DFT results

## Mo<sub>3</sub>Se<sub>5</sub>S, atomically thin sheet, +0.75% biaxial strain in its plane
r²SCAN+rVV10 results
remark: doubtful
ionization energy: 5.79 eV

## BiSbS<sub>3</sub>, atomically thin sheet
DFT (PBE) results
remark: doubtful
ionization energy: 6.19 eV

## WSSe, sheet, -1% biaxial strain in its plane
DFT (PBEsol) results
ionization energy: 5.33 eV

## GeBi<sub>2</sub>Se<sub>2</sub>Te<sub>2</sub>, atomically thin sheet
PBE0@PBE results
remark: doubtful
ionization energy: 5.64 eV